crystal & space group & theory & result \\
\hline
(101) MnIn$_2$I$_4$ surface & I$\bar{4}$2m, No. 121 & r2SCAN+U+rVV10 & E$_{surf}$ 0.1 J/m^2 \\
Sc$_2$Zr$_7$N$_{10}$ & C2/m, No. 12 & r2SCAN & V/N 12 A^3/atom \\
LaBe$_3$H$_9$ & P1, No. 1 & r2SCAN & electronic part of the relative permittivity at the r²SCAN level 4.02 \\
NiBe$_3$ & Pmma, No. 51 & r2SCAN & ρ 4.27 g/cm³; energy above the convex hull of competing phases 9 meV per atom; cohesive energy E$_c$ 4.30 eV/atom; D(E$_F$) 0.21 per eV per atom \\